Simulation summary

Task: estimate the HSE06 result for FeCoNi2 (#123).
Answer: volume per atom 11 Å3/atom

Task: estimate the PBEsol result for L11 PtCu.
Answer: E_f -0.2 eV/atom